First-principles data

Formula; System; Theory; Remark; Result
amorphous HfSiO4; reaction Si-O + CH3OH → Si-OCH3 + H-O of one molecule with one Si-O bond, at one 1.6 Å bond picked for a low transition state, with the attacked Si bonded to 4 O, and the leaving O to 1 Si and 1 Hf at an angle of 151° to the bond; r2SCAN+rVV10; "barely checked against measurements; a learned potential made the glass; probably about 0.2 eV too low, to judge by coupled cluster on molecules; the search is unsure in glasses with a metal; the attacked bond doesn't fully break"; transition-state energy relative to the gas-phase molecule and pristine glass 0.30 eV
AlN glass; reaction Al-N + H2S → Al-SH + H-N of one molecule with one Al-N bond, a single bond of length 1.84 Å selected for low TS energy, target Al bound to 4 N, departing N bound to 4 Al at 87°, 119° and 125° from the bond; rev-vdW-DF2 on r2SCAN+rVV10 geometries; "barely checked against measurements; a learned potential made the glass; other bonds change too; probably about 0.2 eV too low, to judge by coupled cluster on molecules; the search is unsure in glasses with a metal; the attacked bond doesn't fully break"; "transition-state energy relative to the gas-phase molecule and pristine glass 1.95 eV; activation energy relative to the molecule's lowest-energy state next to the bond 0.70 eV"
Si₂N₂O glass; reaction Si-O + CH3OH → Si-OCH3 + H-O of one molecule with one Si-O bond, for one representative 1.64 Å Si–O bond, attacked Si coordinated by 1 O and 3 N, leaving O by 2 Si, Si–O–Si angle 114°; PBE0-D3(BJ) on r2SCAN+rVV10 geometries; "barely checked against measurements; a learned potential made the glass; probably about 0.2 eV too low, to judge by coupled cluster on molecules; the attacked bond doesn't fully break; a higher saddle may lie on the way"; transition-state energy relative to the gas-phase molecule and pristine glass 3.16 eV
(2×1)-reconstructed Ge(100) surface with each dimer atom capped by a single H; etch step (*Ge)2(*GeH)Ge(OCH3) + HCl(g) → (*Ge)2GeCl(OCH3) + *GeH2 (HCl breaking the Ge-Ge dimer bond), simulation cell of 1.28 nm²; RPBE//r2SCAN+rVV10; r2SCAN+rVV10 missed its lab check on barriers; "energy of the transition state with respect to the infinitely separated reactants 1.40 eV; Ea,rev 1.38 eV"
Zr₂Al₂O₇ glass; reaction Zr-O + HBr → Zr-Br + H-O of one molecule with one Zr-O bond, attack at Zr in 7-fold O coordination, breaking a typical 2.19 Å bond to O, which has 1 Al and 3 Zr nearest neighbors and bond angles of 101°, 105° and 114° with that bond; r2SCAN+rVV10; "barely checked against measurements; a learned potential made the glass; other bonds change too; probably about 0.2 eV too low, to judge by coupled cluster on molecules; the search is unsure in glasses with a metal; the highest of 2 saddles; the attacked bond doesn't fully break"; "transition-state energy relative to the gas-phase molecule and pristine glass 4.27 eV; activation energy relative to the molecule's lowest-energy state next to the bond 0.25 eV"
glassy phosphosilicate network of composition Si₃₂P₄O₇₄ with 0.125 P atoms per Si; reaction Si-O + H2S → Si-SH + H-O of one molecule with one Si-O bond, scission of a representative 1.61 Å bond, with 4 O around the attacked silicon and 2 Si subtending 158° at the leaving oxygen; PBE0-D3(BJ) on r2SCAN+rVV10 geometries; "barely checked against measurements; the glass is a bond-switching model; probably about 0.2 eV too low, to judge by coupled cluster on molecules"; "transition-state energy relative to the gas-phase molecule and pristine glass 2.33 eV; activation energy relative to the molecule's lowest-energy state next to the bond 2.57 eV"
H-free amorphous silicon oxycarbide with 9 at.% C (Si₄₂C₁₀O₆₄ model); reaction Si-O + HBr → Si-Br + H-O of one molecule with one Si-O bond, for one representative 1.66 Å Si–O bond, attacked Si coordinated by 3 O and 1 C, leaving O by 2 Si, Si–O–Si angle 129°; r2SCAN+rVV10; "barely checked against measurements; the glass is a bond-switching model; probably about 0.2 eV too low, to judge by coupled cluster on molecules; the attacked bond doesn't fully break"; "transition-state energy relative to the gas-phase molecule and pristine glass 1.70 eV; activation energy relative to the molecule's lowest-energy state next to the bond 2.10 eV"
GeSe glass; reaction Ge-Ge + HCl → Ge-Cl + H-Ge of one molecule with one Ge-Ge bond, at one 2.52 Å bond picked as typical, with the attacked Ge bonded to 4 Ge, and the leaving Ge to 2 Se and 2 Ge at angles of 85°, 114° and 120° to the bond; PBE0-D3(BJ) on r2SCAN+rVV10 geometries; "barely checked against measurements; a learned potential made the glass; other bonds change too; probably about 0.2 eV too low, to judge by coupled cluster on molecules"; "transition-state energy relative to the gas-phase molecule and pristine glass 1.95 eV; activation energy relative to the molecule's lowest-energy state next to the bond 1.47 eV"
GeSe₂ glass; reaction Ge-Se + HF → Ge-F + H-Se of one molecule with one Ge-Se bond, one scissile bond of 2.56 Å selected for a low-lying transition state, with 2 Se around the target Ge and 2 Ge around the leaving Se, whose other bond is at 111° to it; rev-vdW-DF2 on r2SCAN+rVV10 geometries; "barely checked against measurements; a learned potential made the glass; other bonds change too; probably about 0.2 eV too low, to judge by coupled cluster on molecules"; "transition-state energy relative to the gas-phase molecule and pristine glass 0.33 eV; activation energy relative to the molecule's lowest-energy state next to the bond 0.41 eV"
silicon-rich hydrogenated amorphous silicon nitride (SiN:H) with 13% H (modelled as Si52N56H16); reaction Si-Si + NH3 → Si-NH2 + H-Si of one molecule with one Si-Si bond, at one 2.43 Å bond picked for a low transition state, with the attacked Si bonded to 3 N and 1 Si, and the leaving Si to 1 H, 2 N and 1 Si at angles of 106°, 110° and 117° to the bond; r2SCAN+rVV10; "barely checked against measurements; the glass is a bond-switching model; other bonds change too; probably about 0.2 eV too low, to judge by coupled cluster on molecules; the highest of 2 saddles; leaves out any barrier to the bond's final parting; a higher saddle may lie on the way"; "transition-state energy relative to the gas-phase molecule and pristine glass 1.16 eV; activation energy relative to the molecule's lowest-energy state next to the bond 1.55 eV"
Si(111), with one H on each top Si atom; etch step (*Si)Si(OH)3 + H(g) → *Si• + SiH(OH)3(g) (H• breaking the last Si-Si back bond), 1.15 nm² cell; rev-vdW-DF2//r2SCAN+rVV10; "r2SCAN+rVV10 missed its lab check on barriers; a lower path may exist; a state is metallic, and so sensitive to the k-mesh; semilocal DFT tends to lower or remove radicals' barriers"; energy of the transition state with respect to the infinitely separated reactants 0.21 eV
amorphous hydrogenated silicon carbide (a-SiC:H) containing 42 at.% hydrogen (Si₄₀C₄₄H₆₀ model); reaction Si-CH3 + HBr → Si-Br + CH4 of one molecule with one Si-CH3 bond, attack at Si in 4-fold C coordination, breaking a typical 1.89 Å bond to C, which has 3 H and 1 Si nearest neighbors and bond angles of 111°, 111° and 112° with that bond; r2SCAN on r2SCAN+rVV10 geometries; "barely checked against measurements; the glass is a bond-switching model; probably about 0.2 eV too low, to judge by coupled cluster on molecules"; "transition-state energy relative to the gas-phase molecule and pristine glass 1.91 eV; activation energy relative to the molecule's lowest-energy state next to the bond 0.76 eV"
Si₄O₅N₂ glass; reaction Si-O + HCl → Si-Cl + H-O of one molecule with one Si-O bond, lowest value found among bonds of this type; PBE0-D3(BJ) on r2SCAN+rVV10 geometries; "barely checked against measurements; a learned potential made the glass; probably about 0.2 eV too low, to judge by coupled cluster on molecules"; transition-state energy relative to the gas-phase molecule and pristine glass 0.08 eV
Y₂Si₂O₇ glass; reaction Si-O + NH3 → Si-NH2 + H-O of one molecule with one Si-O bond, attack at Si with 4 O nearest neighbors, breaking a typical 1.64 Å bond to O, which has 2 Si and 1 Y neighbors and bond angles of 101° and 121° with that bond; r2SCAN+rVV10; "barely checked against measurements; a learned potential made the glass; other bonds change too; probably about 0.2 eV too low, to judge by coupled cluster on molecules; the search is unsure in glasses with a metal; the highest of 2 saddles; includes a lasting rearrangement of the glass"; transition-state energy relative to the gas-phase molecule and pristine glass 2.38 eV
Y₂O₃ glass; reaction Y-O + NH3 → Y-NH2 + H-O of one molecule with one Y-O bond, for a single typical 2.44 Å bond, target Y 6-fold coordinated by O, leaving O 4-fold by Y at 100°, 106° and 142° to the bond; rev-vdW-DF2 on r2SCAN+rVV10 geometries; "barely checked against measurements; a learned potential made the glass; other bonds change too; probably about 0.2 eV too low, to judge by coupled cluster on molecules; the search is unsure in glasses with a metal; the attacked bond doesn't fully break; counted from a lower form of the glass"; transition-state energy relative to the gas-phase molecule and pristine glass 1.63 eV
densified glassy SiO₂; reaction Si-O + H2 → Si-H + H-O of one molecule with one Si-O bond, scission of a representative 1.61 Å bond, with 4 O around the attacked silicon and 2 Si subtending 142° at the leaving oxygen; r2SCAN+rVV10; "barely checked against measurements; the glass is a bond-switching model; probably about 0.2 eV too low, to judge by coupled cluster on molecules"; "transition-state energy relative to the gas-phase molecule and pristine glass 2.78 eV; activation energy relative to the molecule's lowest-energy state next to the bond 2.74 eV"